Simulation summary

Within optPBE-vdW, InY3N2 (space group P63/mmc, No. 194) is found to have a calculated electronic band gap of 0.00 eV.

Within PBEsol, HfK2HF5 (space group Amm2, No. 38) (at 16 GPa) is found to have a calculated electronic band gap of 5.37 eV.

Within rev-vdW-DF2, ZrTi2Se6 (space group C2/m) (-1% biaxial strain in the (001) plane) is found to have a calculated electronic band gap of 0.00 eV.

Co2NiGe2 (space group P4/mbm, No. 127) (at 20 GPa) was studied in vdW-DF-C09, where its calculated electronic band gap equals 0.00 eV.